Computed values

Calculations on Al(Me-amd)Cl2 adsorbed on Al/Ir-terminated IrAl(110) (Me-amd: N,N'-dimethylacetamidinate) with rev-vdW-DF2 yield a ZPE change on adsorption of 0.06 eV, a net atoms-in-molecules (AIM) charge of the adsorbate of -0.12 e, a ΔΦ_ads at an area of 1.02 nm² per adsorbate of -0.67 eV and a top harmonic vibrational frequency of the adsorbed species of 3066 1/cm.
Calculations on Cu(hfac)2 adsorbed on Cu(111) (hfac: hexafluoroacetylacetonate) with rev-vdW-DF2 yield a ZPE change on adsorption of -0.06 eV, a net atoms-in-molecules (AIM) charge of the adsorbate of -1.01 e, a ΔΦ_ads at an area of 1.41 nm² per adsorbate of 0.37 eV and a top harmonic vibrational frequency of the adsorbed species of 3152 1/cm.
Calculations on C2H2(ads) on CoSi2(111) with Si termination with rev-vdW-DF2 yield a ZPE change on adsorption of 0.11 eV, a net atoms-in-molecules (AIM) charge of the adsorbate of -1.46 e, a ΔΦ_ads at an area of 1.12 nm² per adsorbate of -0.27 eV and a top harmonic vibrational frequency of the adsorbed species of 2967 1/cm.
With rev-vdW-DF2, we obtain for PhEt adsorbed on Ru(10-11) (PhEt: ethylbenzene) a ZPE change on adsorption of -0.11 eV, a net atoms-in-molecules (AIM) charge of the adsorbate of -0.54 e, a ΔΦ_ads at an area of 0.93 nm² per adsorbate of -1.16 eV and a top harmonic vibrational frequency of the adsorbed species of 3062 1/cm.
Calculations on atomic Cl adsorbed on Ni-terminated δ-Ni2Si(100) (axes b < a < c) with rev-vdW-DF2 yield a ZPE change on adsorption of 0.03 eV, a net atoms-in-molecules (AIM) charge of the adsorbate of -0.48 e, a ΔΦ_ads at an area of 1.05 nm² per adsorbate of 0.28 eV and a top harmonic vibrational frequency of the adsorbed species of 220 1/cm.
Calculations on Zn(N(CH3)2)(C2H5) adsorbed on Mo(110) with rev-vdW-DF2 yield a ZPE change on adsorption of -0.01 eV, a net atoms-in-molecules (AIM) charge of the adsorbate of -0.40 e, a ΔΦ_ads at an area of 1.12 nm² per adsorbate of -0.43 eV and a top harmonic vibrational frequency of the adsorbed species of 2980 1/cm.
With rev-vdW-DF2, we obtain for MoH2Cp2 adsorbed on Mo/N-terminated β-Mo2N(001) a ZPE change on adsorption of -0.15 eV, a net atoms-in-molecules (AIM) charge of the adsorbate of -1.16 e, a ΔΦ_ads at an area of 1.62 nm² per adsorbate of -0.52 eV and a top harmonic vibrational frequency of the adsorbed species of 3155 1/cm.
Calculations on N2* on Ni/Si-terminated NiSi(111) with rev-vdW-DF2 yield a ZPE change on adsorption of 0.06 eV, a net atoms-in-molecules (AIM) charge of the adsorbate of -2.27 e, a ΔΦ_ads at an area of 1.16 nm² per adsorbate of 0.10 eV and a top harmonic vibrational frequency of the adsorbed species of 942 1/cm.
With rev-vdW-DF2, we obtain for SiF3N(CH3)2 adspecies on the Si termination of tetragonal MoSi2(112) a ZPE change on adsorption of 0.03 eV, a net atoms-in-molecules (AIM) charge of the adsorbate of -0.05 e, a ΔΦ_ads at an area of 1.24 nm² per adsorbate of -0.73 eV and a top harmonic vibrational frequency of the adsorbed species of 3028 1/cm.
With rev-vdW-DF2, we obtain for SiCl3OH(ads) on Mo5Si3(110) with Si termination a ZPE change on adsorption of 0.01 eV, a net atoms-in-molecules (AIM) charge of the adsorbate of -0.11 e, a ΔΦ_ads at an area of 1.01 nm² per adsorbate of 0.42 eV and a top harmonic vibrational frequency of the adsorbed species of 3353 1/cm.
With rev-vdW-DF2, we obtain for Al(CH3CH(CH2)CH3)2(acac) adsorbed on the Al/Co-terminated CoAl(110) surface (acac: acetylacetonate) a ZPE change on adsorption of -0.06 eV, a net atoms-in-molecules (AIM) charge of the adsorbate of -1.44 e, a ΔΦ_ads at an area of 1.6 nm² per adsorbate of -0.59 eV and a top harmonic vibrational frequency of the adsorbed species of 3023 1/cm.
With rev-vdW-DF2, we obtain for HCHO on Ir(111) (remark: some starts fell apart, so it may be short-lived) a ZPE change on adsorption of 0.1 eV, a net atoms-in-molecules (AIM) charge of the adsorbate of -0.45 e, a ΔΦ_ads at an area of 1.03 nm² per adsorbate of -0.28 eV and a top harmonic vibrational frequency of the adsorbed species of 3008 1/cm.
With rev-vdW-DF2, we obtain for Al(C2H5)2(CH3) adsorbed on Al-terminated Al3Ta(110) a ZPE change on adsorption of 0.03 eV, a net atoms-in-molecules (AIM) charge of the adsorbate of -0.98 e, a ΔΦ_ads at an area of 1.4 nm² per adsorbate of -0.28 eV and a top harmonic vibrational frequency of the adsorbed species of 2993 1/cm.
Calculations on AlCl on W(110) with rev-vdW-DF2 yield a ZPE change on adsorption of 0.04 eV, a net atoms-in-molecules (AIM) charge of the adsorbate of 0.53 e, a ΔΦ_ads at an area of 1.14 nm² per adsorbate of 0.42 eV and a top harmonic vibrational frequency of the adsorbed species of 547 1/cm.
Calculations on CHCCHCO adsorbed on Rh(111) with rev-vdW-DF2 yield a ZPE change on adsorption of 0.04 eV, a net atoms-in-molecules (AIM) charge of the adsorbate of -0.70 e, a ΔΦ_ads at an area of 1.01 nm² per adsorbate of -0.31 eV and a top harmonic vibrational frequency of the adsorbed species of 3014 1/cm.
With rev-vdW-DF2, we obtain for CO on Si-terminated MnP-type RhSi(011), axes b < a < c a ZPE change on adsorption of 0.06 eV, a net atoms-in-molecules (AIM) charge of the adsorbate of -0.22 e, a ΔΦ_ads at an area of 1.58 nm² per adsorbate of 0.12 eV and a top harmonic vibrational frequency of the adsorbed species of 1861 1/cm.
With rev-vdW-DF2, we obtain for SiH3Br(ads) on TaSi2(10-12) with Si termination a ZPE change on adsorption of 0.02 eV, a net atoms-in-molecules (AIM) charge of the adsorbate of -0.01 e, a ΔΦ_ads at an area of 1.53 nm² per adsorbate of -0.15 eV and a top harmonic vibrational frequency of the adsorbed species of 2193 1/cm.
With rev-vdW-DF2, we obtain for TiCpCl3 adsorbed on Si-terminated TiSi(210) (axes b < c < a) a ZPE change on adsorption of 0.01 eV, a net atoms-in-molecules (AIM) charge of the adsorbate of -0.72 e, a ΔΦ_ads at an area of 0.97 nm² per adsorbate of -0.30 eV and a top harmonic vibrational frequency of the adsorbed species of 3166 1/cm.
Calculations on adsorbed SiCl3OC(CH3)(CHC(CH3)(O)) on NiSi2(111) with Si termination with rev-vdW-DF2 (remark: a lower, chelated state may have been missed) yield a ZPE change on adsorption of -0.01 eV, a net atoms-in-molecules (AIM) charge of the adsorbate of -1.34 e, a ΔΦ_ads at an area of 1.54 nm² per adsorbate of -0.08 eV and a top harmonic vibrational frequency of the adsorbed species of 3072 1/cm.
Calculations on EtCpH adsorbed on Al/Ni-terminated NiAl(110) (EtCpH: 1-ethylcyclopentadiene) with rev-vdW-DF2 yield a ZPE change on adsorption of 0.01 eV, a net atoms-in-molecules (AIM) charge of the adsorbate of -0.24 e, a ΔΦ_ads at an area of 0.94 nm² per adsorbate of -0.98 eV and a top harmonic vibrational frequency of the adsorbed species of 3101 1/cm.
With rev-vdW-DF2, we obtain for AlH3 adsorbed on Al/Rh-terminated RhAl(110) a ZPE change on adsorption of 0.04 eV, a net atoms-in-molecules (AIM) charge of the adsorbate of 0.71 e, a ΔΦ_ads at an area of 1.01 nm² per adsorbate of -0.14 eV and a top harmonic vibrational frequency of the adsorbed species of 1915 1/cm.
Calculations on TiI3 adsorbed on the (131) surface of C54-phase TiSi2 with mixed Si/Ti termination (lattice parameters a < b < c) with rev-vdW-DF2 yield a ZPE change on adsorption of 0.03 eV, a net atoms-in-molecules (AIM) charge of the adsorbate of -0.30 e, a ΔΦ_ads at an area of 1.11 nm² per adsorbate of 0.06 eV and a top harmonic vibrational frequency of the adsorbed species of 260 1/cm.
Calculations on C2H4* on Co/Si-terminated CoSi(100) with rev-vdW-DF2 yield a ZPE change on adsorption of 0.06 eV, a net atoms-in-molecules (AIM) charge of the adsorbate of -0.19 e, a ΔΦ_ads at an area of 1.17 nm² per adsorbate of -0.29 eV and a top harmonic vibrational frequency of the adsorbed species of 3098 1/cm.
With rev-vdW-DF2, we obtain for the cyclic fragment cyclo[C(CCH2)CHCHCHCH] on Ru/Si-terminated RuSi(110) with CsCl-type structure a ZPE change on adsorption of 0.05 eV, a net atoms-in-molecules (AIM) charge of the adsorbate of -1.56 e, a ΔΦ_ads at an area of 0.97 nm² per adsorbate of -0.90 eV and a top harmonic vibrational frequency of the adsorbed species of 3121 1/cm.
Calculations on Al(C2H5)Cl2* on γ-TiAl(110) with Al termination with rev-vdW-DF2 yield a ZPE change on adsorption of 0 eV, a net atoms-in-molecules (AIM) charge of the adsorbate of -1.05 e, a ΔΦ_ads at an area of 1.37 nm² per adsorbate of 0.37 eV and a top harmonic vibrational frequency of the adsorbed species of 2998 1/cm.
With rev-vdW-DF2, we obtain for SiF2(ads) on NbSi2(10-12) with Si termination a ZPE change on adsorption of 0.05 eV, a net atoms-in-molecules (AIM) charge of the adsorbate of -0.16 e, a ΔΦ_ads at an area of 1.53 nm² per adsorbate of 0.14 eV and a top harmonic vibrational frequency of the adsorbed species of 852 1/cm.
With rev-vdW-DF2, we obtain for Al(C2H5)Br2* on Al/Sc-terminated Al3Sc(111) (remark: some starts fell apart, so it may be short-lived) a ZPE change on adsorption of -0.01 eV, a net atoms-in-molecules (AIM) charge of the adsorbate of -0.85 e, a ΔΦ_ads at an area of 1.16 nm² per adsorbate of 0.04 eV and a top harmonic vibrational frequency of the adsorbed species of 2983 1/cm.
With rev-vdW-DF2, we obtain for MeCpH adsorbed on Sc/Si-terminated ScSi(010) (axes c < a < b) (MeCpH: 1-methylcyclopentadiene) a ZPE change on adsorption of -0.04 eV, a net atoms-in-molecules (AIM) charge of the adsorbate of -1.07 e, a ΔΦ_ads at an area of 1.16 nm² per adsorbate of 0.15 eV and a top harmonic vibrational frequency of the adsorbed species of 3124 1/cm.
With rev-vdW-DF2, we obtain for SiF(CH3)3 on Pt(111) a ZPE change on adsorption of -0.04 eV, a net atoms-in-molecules (AIM) charge of the adsorbate of 0.02 e, a ΔΦ_ads at an area of 1.29 nm² per adsorbate of 0.17 eV and a top harmonic vibrational frequency of the adsorbed species of 3025 1/cm.
Calculations on surface-bound CH3CH(CH3)NH2 on aluminum-terminated θ-CuAl2(001) with rev-vdW-DF2 yield a ZPE change on adsorption of 0.06 eV, a net atoms-in-molecules (AIM) charge of the adsorbate of -0.12 e, a ΔΦ_ads at an area of 1.46 nm² per adsorbate of -0.70 eV and a top harmonic vibrational frequency of the adsorbed species of 3334 1/cm.
With rev-vdW-DF2, we obtain for NO adsorbed on N/Ti-terminated TiN(100) a ZPE change on adsorption of 0.05 eV, a net atoms-in-molecules (AIM) charge of the adsorbate of -1.01 e, a ΔΦ_ads at an area of 1.07 nm² per adsorbate of 0.78 eV and a top harmonic vibrational frequency of the adsorbed species of 1094 1/cm.
With rev-vdW-DF2, we obtain for AlF(ads) on Al3Ti(110) with Al termination a ZPE change on adsorption of 0.04 eV, a net atoms-in-molecules (AIM) charge of the adsorbate of -0.21 e, a ΔΦ_ads at an area of 1.4 nm² per adsorbate of 0.29 eV and a top harmonic vibrational frequency of the adsorbed species of 798 1/cm.